First-principles data

HSE06 predicts that the Se$_\text{As}$–H$_\text{i}$ pair in GaAs (total spin moment of 0 μB in the +2 charge state and 1 μB in the +1 charge state, with a metastable structure in the +1 charge state) (remark: one charge is never the lowest (negative U); the pair isn't bound at some charges) has a (+/2+) defect level above the top of the valence band of 0.97 eV and a (+/2+) defect level below the bottom of the conduction band of 0.38 eV. r²SCAN predicts that an O atom (bonded to 2 Ga and 1 Zn; 2.74 Å from the defect) at an O vacancy (charge 0; the missing O was bonded to 2 Ga and 1 Zn; nearest metals Ga at 1.5 Å, Ga at 1.6 Å, Zn at 1.6 Å, Zn at 3.7 Å and Ga at 3.8 Å) in amorphous ternary oxide containing gallium and zinc in a mole ratio of 2 to 1 (remark: not checked against measurements; a learned potential made the glass; with the core hole its sign may differ) has an O 1s binding energy shift without final-state effects, relative to the O average in the defect-free film of 0.09 eV and an O 1s binding energy shift in the initial-state approximation, relative to the same atom without the defect of 0.09 eV. r2SCAN+rVV10 gives SiHMe3 adsorbed on hydroxylated wurtzite ZnO(0001), with 5.6 bridging OH per nm² (coverage 0.92 per nm², reacted: split into SiC3H9 (on O) and H (on Zn), 1 Si-H bond opened) (remark: not checked against measurements; the slab has an unscreened polarization field; other products may be lower) an adsorption energy with surface reaction, referenced to the gas-phase molecule (exothermic negative) of -1.55 eV. r2SCAN+rVV10 predicts that the band of the Ru-F stretch of F bonded to Ru and W (2 modes per cell) at the reacting site after the step WF4* → WF3* + F* (earlier: WF6 dissociates at its bond to F, then the fragment gives F to the face) on bare Ru(0001) (1.0 nm² cell) (remark: such values missed their lab check in r2SCAN+rVV10; the product may have lower forms) has an intensity-weighted mean harmonic frequency of 329 1/cm. HSE06 ΔSCF on r2SCAN+rVV10 geometries predicts that an N atom (in C2H6N; bonded to 2 C, and to Si of the surface) of the adsorbed product of the step Ti(NMe2)4 → Ti(NMe2)3* + NMe2* on bare Si(100) p(2×2) surface with tilted dimers (adsorption density 0.85 nm⁻²) (remark: its lab check passed, but had no case like this; the product may have lower forms) has a binding energy E$_{b}$ of the nitrogen 1s level with respect to the vacuum level of the surface without adsorbates (calibrated to one measured line) of 403.31 eV. RPBE on rescaled r2SCAN geometries predicts that a free-standing (110) nanofilm (thickness 2.94 nm) of MoSi$_{2}$ in I4/mmm, tetragonal (13 atomic layers thick, top surface covered by an ordered fluorine overlayer at 5.6 atoms nm⁻²) (remark: this method missed its lab check on elements' work functions) has an average work function of the top and bottom surfaces of 4.75 eV. RPBE gives the W adatom on pseudomorphic 2 ML Cu/Rh(111) (remark: not checked against measurements; the adatom is metastable, as it's lower once it enters or rearranges the surface; it's partly embedded in the top layer; functionals disagree on its spin; the added element's arrangement is assumed) an adatom migration barrier for hopping in the most favorable direction of 0.053 eV and an exchange-mechanism migration barrier of the adatom at the surface of 0.254 eV. ωB97X-D3(BJ) gives the product complex of the gas-phase silylation Rh(MeCp)(chd) + SiH4 → Rh(SiH3)(chd) + MeCpH (singlet; MeCpH: 1-methylcyclopentadiene, chd: 1,3-cyclohexadiene) a scissile Rh–C bond distance of 2.14 Å, a rhodium-carbon bond order from Mayer analysis for the bond that the reaction breaks of 2.06, a scissile H–Si bond distance of 2.54 Å, a hydrogen-silicon bond order from Mayer analysis for the bond that the reaction breaks of 0.00, a Rh-Si bond distance (bond that forms during the reaction) of 2.37 Å and a Mayer bond order (MBO) of the Rh–Si bond created during the reaction of 0.77. PBEsol on HSE06 geometries gives the W$_\text{Hf}$–V$_\text{Zr}$ pair in HfZrO$_{4}$ in Pc, monoclinic (polar orthorhombic, layer-by-layer Hf/Zr ordering on (001), defect charge -3, total spin 1/2, defect point group ≈ C1) a total net spin on hafnium atoms of 0.01 electrons, a total net spin on oxygen atoms of 0.24 electrons, a total net spin on tungsten atoms of 0.69 electrons and a total net spin on zirconium atoms of 0.06 electrons. HSE06 at r2SCAN's lattice gives the Mg$_\text{Si}$–Si$_\text{C}$ pair in 4H-SiC in P6$_{3}$mc, hexagonal (4H polytype, charge -1, C3v symmetry, local vibrational mode: the 3rd highest of 4, 2-fold degenerate, in a phonon gap) (remark: its lab check passed, but had no case like this) a harmonic vibrational frequency of 684 1/cm. r2SCAN+rVV10 on rescaled rev-vdW-DF2 geometries gives atomic Si on the Al-terminated γ-TiAl(110) surface (indices of the four-atom cell, 1.5 Si atoms/nm², most stable site) (remark: the same calculation in rev-vdW-DF2 missed its lab check on pure metals; the slab may have a lower magnetic state; metastable, as a structure with a displaced host atom lies lower) an E$_{ads}$ of Si vs. bulk Si, negative if exothermic of 0.11 eV. r2SCAN on HSE06 geometries predicts that the Ga$_\text{Si}$–Cu$_\text{i}$ pair in alpha-quartz SiO$_{2}$ in P3$_{2}$21, trigonal (charge -1, spin 1/2, about C1 symmetry, nucleus: Cu with 2 O at 1.96 to 2.29 Å and 1 Si at 2.34 Å, part of the defect and with the most spin) (remark: this charge is never the stable one) has a Voronoi spin population of the atom of 0.357 electrons. RPBE on rescaled r2SCAN geometries predicts that OsAl in Pm-3m (remark: not checked against measurements) has a bulk ballistic conductance per unit area along [100] at 300 K of 1.23 ×10¹⁵ S/m². HSE06 gives H interstitial defect in the vicinity of the monoclinic HfO$_{2}$(001)/a-SiO$_{2}$ interface (depth of 0.2 Å in amorphous SiO$_{2}$ from interface 2, 1 O neighbor(s) in charge state +2, 1 Hf and 1 Si neighbor(s) in charge state -1) (remark: one site in one model; its rebonding leaves an atom further out short of a bond; the H stays a proton, with its electrons on the stack's own atoms; this method missed its lab check) an isotropic Si-29 hyperfine coupling constant of the atom with the largest spin density, charge state 0 of -1347.7 MHz. r²SCAN predicts that ZrN in Fm$\bar{3}$m, cubic (uniaxial deformation normal to the (110) planes, Poisson effect suppressed) has a frequency of the softest non-translational phonon mode in a small supercell under 12% tensile strain (negative values denote imaginary modes) of 1.39 THz and a frequency of the softest non-translational phonon mode in a small supercell under 15% tensile strain (negative values denote imaginary modes) of 0.28 THz. CCSD(T)//ωB97X-D3(BJ) predicts that the gas-phase protolysis WO(CH3O)F3 + CH3OH → WO(CH3O)2F2 + HF (remark: the same calculation in ωB97M-V missed its lab check on activation energies; the saddle lies below the separated products; its basis overbinds saddles with such heavy atoms, so the barrier is probably too low) has a ΔH‡ (298 K, singlet path, vs. separated reactants) of -17.2 kJ mol⁻¹. r²SCAN predicts that Ge(111) surface in Fd$\bar{3}$m, cubic (29.5 Å slab, cut between atomic planes 2.46 Å apart, reconstructed in a cell of 4.02 × 6.96 Å, on one of the slab's two faces, for the outermost Ge atom) has a Bader effective charge Q of 0.04 e, a d$_{min}$(Ge-Ge), lower of 2 distinct values of 2.439 Å and a shortest Ge-Ge distance, higher of its 2 distinct values of 2.44 Å. PBEsol on r2SCAN geometries gives Zn interstitial in a-Zr$_{41}$Si$_{11}$N$_{48}$ (seeded in the largest open-volume sites and relaxed, site-averaged) (remark: not checked against measurements; a learned potential made the glass; the glass settled further at some sites) a solution energy relative to bulk Zn of 0.41 eV. r2SCAN+rVV10//rev-vdW-DF2 predicts that the splitting of surface-bound Si$_{3}$H$_{8}$ into surface-bound SiH$_{3}$SiH$_{2}$SiH$_{2}$ and H on the Ni/Si-terminated (111) face of NiSi already carrying 2.6 PF$_{3}$ adsorbates per square nanometer (slab cell with a surface area of 1.16 nm²) (remark: not checked against measurements; an adsorbed state may be short-lived) has a reaction energy at infinite separation of the adsorbed species of -1.46 eV. r2SCAN+rVV10 with PBEsol's Born charges and ε∞ gives rutile TiO2 with 2 In for Ti and 2 interstitial H in 8 formula units (lowest arrangement found, stress-free, space group Pm, the ideal rutile cell's axes a ≤ b, single domain at 0 K and fixed strain) (remark: this method missed its lab check; another form of the cell is lower in this method; the cell is polar, so this may be a frozen ferroelectric's response; undoped rutile TiO2 comes out much too soft) a relative permittivity ε$_{r}$ in the b direction from the D–E chord between ±1 MV/cm of 74.7, an induced polarization along b at 1 MV/cm (stiffer sense) of 5.57 μC/cm2, a dielectric energy density at 1 MV/cm applied in the less easily polarised sense of the b axis of 2.66 J/cm³, an induced polarisation along the b axis at 1 MV/cm (softer polarity) of 7.49 μC/cm2 and a stored energy density at 1 MV/cm along the b axis for the softer field polarity of 3.89 J/cm³. r2SCAN ΔSCF gives an O atom (of a hydroxyl; neighbours Ga at 1.84 Å (which has 4 O), Zn at 2.02 Å (5 O); H at 0.983 Å; 0.98 Å from the defect) at interstitial H (charge +1; as a hydroxyl; nearest metals Ga at 2.4 Å, Zn at 2.5 Å, In at 2.9 Å, Zn at 3.0 Å and Ga at 3.3 Å) in a-InGaZnO$_{4}$ cooled at a rate of 3 × 10¹² K/s (remark: a learned potential made the glass; without the cell's charged background, about 0.2 eV higher per unit of positive charge) an O 1s XPS binding energy shift vs. the mean over O atoms in the defect-free film of 1.78 eV. r²SCAN gives Cl on Te's site next to Na on Cd's site in zinc-blende CdTe in F-43m (charge 0, C3v symmetry, local vibrational mode: the highest of 2, shared by the defect's Cl and Na) (remark: the cell may be too small) a Δω (³⁵Cl → ³⁷Cl), harmonic, at the defect's Cl atom of -1.3 1/cm. r²SCAN predicts that a Si dangling bond (backed by three O) near the interface of SiO2 on Si(001) (model 2) (2.6 Å into the amorphous SiO2 from interface 1, total charge 0, reaction: Si• + H2S → Si-SH + H) (remark: one path at one site in one model; the bonds that change differ from those named; the released atom ends up bonded, not free; not checked against measurements) has a reverse energy barrier of 1.18 eV. HSE06 predicts that substitutional F at the O site in a-InGaZnO with In:Ga:Zn = 5:1:3 (remark: a learned potential made the glass; not checked against measurements; the sites that gave a value needn't be typical; some of the neutral vacancies are shallow in r2SCAN, and may ionise in a larger cell) has a standard deviation over sites of the Fermi level, counted upwards from the conduction band minimum, at which the ion takes two electrons and parts into a neutral O vacancy and a distant ion (charge +1) of 0.27 eV.